Calculated properties

crystal  case  functional  remark  a_iso(¹¹⁵In) [MHz]  principal value of A(¹¹⁵In) with the smallest magnitude [MHz]  ¹¹⁵In A-tensor principal value (middle by absolute value) [MHz]  principal value of A(¹¹⁵In) with the largest magnitude [MHz]
low-density amorphous structure of InGaZnO4 at 5.24 grams per cubic centimetre  In atom (neighbours O at 2.07, 2.11, 2.16, 2.16 and 2.21 Å; nearest metal Ga at 2.99 Å; 7.29 Å from the defect) at an O vacancy holding one H (charge 0; as H on metal; the missing O was bonded to 1 In, 1 Ga and 1 Zn; nearest metals Ga at 1.7 Å, Zn at 1.9 Å, Zn at 2.9 Å, In at 3.1 Å and In at 3.6 Å)  LAK on r²SCAN geometries  not checked against measurements; a learned potential made the glass; it may ionize in a larger cell; the isotropic part lacks core polarization  128  126  128  129